DFT results

At the r²SCAN level, orthorhombic Ba6Au5Sb (space group Immm) shows a formation energy from the elements of -0.85 eV atom⁻¹. According to r2SCAN+U+rVV10, CsUVBr6 (space group P312) has a formation energy from the elements of -1.60 eV atom⁻¹. At the r²SCAN level, CaCoB4 (space group Pbam) shows a formation energy from the elements of -0.37 eV atom⁻¹. At the r²SCAN level, tetragonal MnIr3 (space group I4/mmm) shows a formation energy from the elements of -0.24 eV atom⁻¹. According to r²SCAN, hexagonal Mg3Ir3Cu2B (space group P-62m) has a formation energy from the elements of -0.35 eV atom⁻¹. According to r²SCAN, monoclinic La8CoRhPt2 (space group P2/m) has a formation energy from the elements of -0.55 eV atom⁻¹. According to r²SCAN, tetragonal Sr2CaSi2 (space group P4/mbm) has a formation energy from the elements of -0.46 eV atom⁻¹. According to r²SCAN, Ti12CuIn3 (space group P4/mmm) has a formation energy from the elements of -0.13 eV atom⁻¹.